Calculated properties

- polar orthorhombic (Pca21) Hf0.5Zr0.5O2 with Y on 3.12% of the cation sites and P on 3.12% of the cation sites, stress-free, one quasi-random Hf15Zr15YPO64 cell: r2SCAN+rVV10 average Bader charge per Y atom 2.25 e, average Bader charge per Hf atom 2.73 e, average Bader charge per Zr atom 2.69 e, average Bader charge per P atom 3.83 e, average Bader charge per O atom -1.36 e